First-principles data

Within r2SCAN meta-GGA, 119Sn Mössbauer spectroscopy of Co1 F6 Sn1 (R-3, #148) is found to have a Sn Mössbauer shift δ (w.r.t. CaSnO3 or SnO2) of -0.30 mm/s, a tin quadrupole splitting Δ of 0.06 mm/s, an electric field gradient V_zz at Sn of -0.74 ×10²¹ V/m² and an electric field gradient asymmetry η at the tin nucleus of 0.00.
Mn1 Mo1 P1 (P-62m, #189) was studied in r2SCAN meta-GGA, where its maximum integrated spin magnetization within an atomic sphere equals 2.53 μB.
Within r²SCAN+rVV10 shifted to the HSE06 gap, Cl5 K1 N1 O1 Os1 (P21/m, #11) is found to have a long-wavelength limit of the optical refractive index n_∞ of 2.06, a clamped-ion dielectric permittivity ε(∞) of 4.26, an index of refraction at 589 nm of 2.34, an optical birefringence (λ → ∞) of 0.170, a birefringence at 589 nm of 0.805 and a photon energy hν at the 1 per micron onset of direct absorption of 2.04 eV.
Cl5 Ni1 Tl2 (P4/mmm, #123) was studied in r²SCAN+U+rVV10, where its Ni–Cl nearest-neighbor distance equals 2.25 angstrom and its Tl–Cl nearest-neighbor distance equals 3.32 angstrom.